Crystal, Symmetry, Method, Computed bandgap energy [eV]
CdF2·2H2O, "C222_1, orthorhombic", HSE06 hybrid DFT, 5.75